Computed values

r²SCAN run on low-density a-InGaZnO4 model with ρ = 5.53 g·cm⁻³, O atom (bonded to 3 In and 1 Zn; 3.81 Å from the defect) at interstitial H (charge +1; as a hydroxyl; nearest metals Zn at 2.4 Å, In at 2.6 Å, In at 2.7 Å, Ga at 2.9 Å and In at 3.4 Å) (remark: not checked against measurements; a learned potential made the glass; includes a lasting rearrangement of the glass; without the cell's charged background, about 0.2 eV higher per unit of positive charge; with the core hole its sign may differ) finished: initial-state chemical shift of the O 1s binding energy from its mean in the defect-free film = 0.41 eV, initial-state O 1s core-level binding energy shift relative to the same atom in the defect-free structure = 0.17 eV